formula  case  method  remark  result
OH adsorbed on Al-terminated RuAl(100) precovered with 20.5 O per nm²  1.07 nm² cell  RPBE//rev-vdW-DF2  the same calculation in rev-vdW-DF2 missed its lab check on clean surfaces; the surface itself rearranges; the layer rearranges into a higher form than its reference, and a lower one may exist; an adsorbed state may be short-lived; the layer has a lower arrangement that the search missed; may include a further rebuilding of the surface  E$_{form}$ using H$_{2}$O gas and H$_{2}$ gas as references -1.82 eV; adsorption energy relative to that on the clean surface (positive = destabilized) -0.75 eV
the gas-phase dissociative electron attachment e⁻ + Ni(CO)2(OH2) → Ni(CO)2⁻ + H2O  -  r2SCAN-D4//ωB97X-D3(BJ)  not checked against measurements; the double hybrid and the other functionals disagree  thermochemical threshold E$_{th}$(0 K) -0.08 eV
an interstitial O2 molecule in amorphous In-Ga oxide (In:Ga = 2:1)  mean over sites beside voids, Fermi level at the conduction band minimum, against O2 gas  HSE06 (relaxed in HSE06)  a learned potential made the glass; not checked against measurements, and a related check on crystals missed; without dispersion  energy required to form the defect in charge state 0 1.58 eV; energy required to form the defect in charge state -1 0.69 eV; energy required to form the defect in charge state -2 0.28 eV
an O vacancy near the interface of HfO2/SiO2 on Si(110)  1.6 Å into the amorphous SiO2 from interface 2, the first interface of SiO2 with HfO2, at a site bonded to 2 Si  r2SCAN  one site in one model; not converged with the cell's size; the same calculation in HSE06 missed its lab check  effective U for charge state +1 -2.59 eV
clean (110)-oriented NiAl surface  reaction MoO2Cl2 → MoOCl2* + O*, 0.92 nm² cell  optB88-vdW//r2SCAN+rVV10  not checked against measurements; other bonds change too  ΔE$_{r}$ for forming the adsorbed products from the non-interacting reactants -1.92 eV
rutile SnO2  stress-free, space group P42/mnm, the ideal rutile cell's axes a ≤ b  LDA  the same calculation in r2SCAN+rVV10 missed its lab check  soft TO mode frequency for E ∥ a 224 cm⁻¹; soft TO mode frequency for E ∥ b 224 cm⁻¹; soft-mode frequency ω$_{s}$ in the c direction 461 cm⁻¹; fractional soft-mode contribution to ε$_{ion}$ along a 0.68; soft-mode fraction of the ionic dielectric tensor component ε$_{ion}$,bb 0.68; soft-mode fraction of the ionic dielectric constant along c 1
melt-quenched amorphous InGaZnO$_{4}$ (quench rate 3 K/ps)  O atom (bonded to 2 In and 2 Zn at 1.91 to 2.56 Å), defect-free, quenched sample 2  HSE06 on r2SCAN geometries  such values missed their lab check; a learned potential made the glass; the sign means little, as η is near 1  C_Q (e²qQ/h) of ¹⁷O 3.69 MHz
Si0.5Ge0.5(100), with OH on each dimer's Si and H on its Ge, on alternate sides of the row  reaction Ge-H* + aniline → Ge-NHPh* + H2, 1.22 nm² cell, gas at 10 Pa  transition-state theory on ωB97M-V//r2SCAN+rVV10  r2SCAN+rVV10 missed its lab check on sticking probabilities; one random arrangement of the alloy; with estimated vibrations  log10 of the rate constant from the adsorbed state in s⁻¹ at 250 °C -5.0